Compound & Space group & System & Theory & Remark & Energy of substitution [eV] \\
\hline
ordered WS$_{1.5}$Se$_{0.5}$ & P3m1, no. 156 & $\mathrm{Fe_{W}}$ (next to 6 S), doped at 1 in 8, biaxially strained by +1% in the (0001) plane & MACE-MPA-0+D3(BJ) (machine-learned potential) & - & 2.12 \\
Hf$_2$Zr$_3$NbN$_6$ & P3m1, no. 156 & vanadium on the niobium site, 1 of 4 replaced & SevenNet-l3i5 (machine-learned potential) & - & 1.00 \\
TaSiC$_2$ & P3m1, no. 156 & $\mathrm{Bi_{Si}}$, 1 of 9 replaced & GGA-PBEsol & - & 2.96 \\
cubic Laves phase CaRh$_2$ & - & $\mathrm{Pd_{Rh}}$, 1 of 16 replaced & r²SCAN+rVV10 & - & -0.44 \\
ordered GaTe$_{0.25}$Se$_{0.5}$S$_{0.25}$ & P3m1, no. 156 & $\mathrm{Br_{S}}$, 1 of 4 replaced & PBE+D3(BJ) & - & 0.84 \\
ordered Hf$_{0.5}$Zr$_{0.5}$S$_{1.5}$Se$_{0.5}$ & P3m1, no. 156 & $\mathrm{P_{Se}}$, 1 of 4 replaced & GGA-PBEsol & doubtful: it includes the strain energy of another functional's geometry & 2.09 \\
AlCu & R$\bar{3}$m, no. 166 & $\mathrm{Mn_{Cu}}$, 1 of 16 replaced & LDA & - & 0.38 \\
SrB$_6$ & Pm$\bar{3}$m, no. 221 & $\mathrm{La_{Sr}}$, 1 of 8 replaced & PET-MAD-S 1.6 (machine-learned potential) & - & -0.77 \\
ordered MgSn$_{0.5}$Si$_{0.5}$N$_2$ & I$\bar{4}$, no. 82 & $\mathrm{Sb_{Si}}$, doped at 1 in 4, biaxially strained by +3% in the (001) plane & GGA-PBEsol & - & 5.00 \\
ordered In$_{0.5}$Ga$_{0.5}$As$_{0.5}$Sb$_{0.5}$ & R3m, no. 160 & $\mathrm{Pb_{In}}$, 1 of 7 replaced & optB88-vdW & doubtful: it includes the strain energy of another functional's geometry & 0.72 \\
In$_2$GaP$_3$ & P3m1, no. 156 & $\mathrm{Mg_{In}}$ (site 2 of 2), 1 of 8 replaced & GGA-PBE & - & 0.12 \\
Ti$_2$CN & R$\bar{3}$m, no. 166 & $\mathrm{Mn_{Ti}}$, 1 of 14 replaced & PET-OMat-S (machine-learned potential) & - & 2.89 \\
ordered Sc$_{0.25}$In$_{0.25}$Ga$_{0.5}$N & Pm, no. 6 & $\mathrm{S_{N}}$ (site 4 of 4), 1 of 16 replaced & GGA-PBEsol & - & 0.75 \\
NbAsP & C2/m, no. 12 & $\mathrm{Cl_{P}}$, 1 of 12 replaced & LDA & doubtful: it includes the strain energy of another functional's geometry & 0.41 \\
TiN & - & $\mathrm{Nb_{Ti}}$, 1 of 16 replaced & LDA & doubtful: it includes the strain energy of another functional's geometry & 1.65 \\
inverse perovskite Sc$_3$AlN & - & $\mathrm{Sb_{Al}}$, 1 of 7 replaced & SevenNet-l3i5 (machine-learned potential) & - & -1.19 \\
Pb$_2$SnSe$_3$ & P$\bar{3}$m1, no. 164 & $\mathrm{Au_{Sn}}$, 1 of 4 replaced & SevenNet-l3i5 (machine-learned potential) & - & 1.42 \\
AgAl & P3m1 & Pb substituting for Ag (site 1 of 4), 1 in 16 & MACE-MPA-0 (machine-learned potential) & - & 0.30 \\
CGeSi$_6$ & P3m1, no. 156 & $\mathrm{As_{Ge}}$, 1 of 4 replaced & GGA-PBEsol & doubtful: it includes the strain energy of another functional's geometry & 0.09 \\
trigonal GeSb$_4$Te$_7$ & - & $\mathrm{Bi_{Sb}}$ (site 2 of 2), 1 of 16 replaced & r²SCAN+rVV10 & doubtful: it includes the strain energy of another functional's geometry & -0.32 \\
ordered Mg$_{0.5}$Zn$_{0.5}$O & P4/mmm, no. 123 & $\mathrm{Cu_{Zn}}$, doped at 1 in 8, biaxially strained by -1.5% in the (001) plane & GGA-PBEsol & - & 1.99 \\
SrAuSi3 & I4mm & Pd substituting for Au, under +0.75% of biaxial strain in the (001) plane (on the ordered crystal's own axes), 1 in 9 & optB86b-vdW & doubtful: it includes the strain energy of another functional's geometry & -0.79 \\
ordered Sn$_{0.5}$Si$_{1.5}$GeC & R3m, no. 160 & $\mathrm{Bi_{Sn}}$, 1 of 4 replaced & PET-OMAD-S (machine-learned potential) & - & 1.75 \\
LiSr$_3$SbO$_6$ & R$\bar{3}$c, no. 167 & $\mathrm{Zn_{Li}}$, 1 of 4 replaced & GGA-PBE & - & 3.45 \\
B3 AlP & - & $\mathrm{As_{P}}$, 1 of 16 replaced & GGA-PBE & - & 0.33 \\
Cd2PCl & R3m & Se substituting for Cl, under +2.4% of biaxial strain in the (0001) plane (on the ordered crystal's own axes), 1 in 7 & PET-OMAD-S (machine-learned potential) & - & 0.21 \\
ScInAl2O6 & R3 & Mo substituting for Sc, 1 in 4 & GGA-PBE & - & 5.96 \\
VZn$_3$ & Pm$\bar{3}$m, no. 221 & $\mathrm{Al_{Zn}}$, 1 of 24 replaced & PET-OMAD-S (machine-learned potential) & - & -0.49 \\
PtSSe & P$\bar{3}$m1, no. 164 & $\mathrm{Br_{S}}$, 1 of 8 replaced & PBE+D3(BJ) & - & 0.62 \\
LiCrPBr & P3m1, no. 156 & $\mathrm{S_{Br}}$, 1 of 9 replaced & GGA-PBE & doubtful: it includes the strain energy of another functional's geometry & 0.25 \\
Ti$_2$Nb$_2$CN$_3$ & Pmmm, no. 47 & vanadium on the titanium site (next to 6 N), 1 of 8 replaced & GGA-PBEsol & - & 1.71 \\
TaMoS2Se2 & P-6m2 & P substituting for S, under -3% of biaxial strain in the (0001) plane (on the ordered crystal's own axes), 1 in 8 & PET-OMat-S (machine-learned potential) & doubtful: it includes the strain energy of another functional's geometry & 1.39 \\